Computed values

Lu2BaSi3O10 (P2_1/m, monoclinic); r2SCAN; electron density-of-states effective mass 0.46 m_e; effective density of states for electrons at T = 300 K 7.7e+18 per cm³; energy separation to the next conduction band 0.58 eV; hole effective mass 8.9 m_e; hole DOS effective mass 8.2 m_e; effective valence band density of states (300 K) 5.8e+20 per cm³
NaRbS (P4/nmm, tetragonal); r2SCAN+rVV10; electron density-of-states effective mass 0.30 m_e; effective density of states for electrons at T = 300 K 4.2e+18 per cm³; energy separation to the next conduction band 0.96 eV; hole effective mass 2.3 m_e; hole DOS effective mass 3.9 m_e; effective valence band density of states (300 K) 1.9e+20 per cm³
Fr2Mg3F8 (C2/m); r2SCAN; electron density-of-states effective mass 0.50 m_e; effective density of states for electrons at T = 300 K 8.8e+18 per cm³; energy separation to the next conduction band 1.33 eV; hole effective mass 4.9 m_e; hole DOS effective mass 6.6 m_e; effective valence band density of states (300 K) 4.3e+20 per cm³
VK2Cl4F (P4/mmm, tetragonal); r2SCAN+U+rVV10; electron density-of-states effective mass 19 m_e; effective density of states for electrons at T = 300 K 2e+21 per cm³; energy offset of the next same-spin conduction band 1.26 eV; hole effective mass 17 m_e; hole DOS effective mass 13 m_e; effective valence band density of states (300 K) 1.2e+21 per cm³